Calculated properties

formula, case, theory, remark, electron affinity χ [eV]
Sn6MgZnO8, "sheet, +4% biaxial strain in its plane", PBEsol, doubtful, 2.4
Zn₃CoBr₈, free-standing 2D crystal, revTPSS, -, 5.4